First-principles data

We ran DFT-PBEsol on the (110) facet of Fe$_3$Co$_2$ [P4/mmm] (film thickness 7.9 Å) and found that its surface energy is 2.7 J/m².
We ran DFT-PBEsol on ZnInGaSe$_2$Te$_2$ [C2] and found that its calculated band gap is 0.9 eV.
When NaLiMgZrSe4 [P2/m] is calculated with DFT-PBEsol, the calculated band gap is 0.5 eV.
We ran DFT-r2SCAN on the (001) facet of MgTiO$_3$ [P$\bar{1}$] (film thickness 10.1 Å) and found that its ionization energy is 7.3 eV.